First-principles data

With SevenNet-l3i5 (machine-learned potential), we obtain for silver nitrate (AgNO$_{3}$) in R$\bar{3}$c a formation energy of 1.30 eV/atom. Measurements on AgNO3 (Pbca) find a formation enthalpy of -124.4 kJ/mol (298 K).
With GGA-PBEsol, we obtain for marcasite ruthenium diphosphide ((100)-plane biaxial strain: -1.5%) a frequency of the lowest Γ-point optical mode (negative values denote imaginary frequencies) of 189.8 cm^-1.
Calculations on HfZrTi2Mo8 in P3m1 with r²SCAN+rVV10 yield a density of states N(E) averaged over approximately E$_{F}$ ± 0.4 eV of 0.676 states/eV per atom.
Calculations on TaRuO4 in P21/c with GGA-PBEsol yield a largest single-site spin moment (m$_{max}$) of 0.198 μ_B.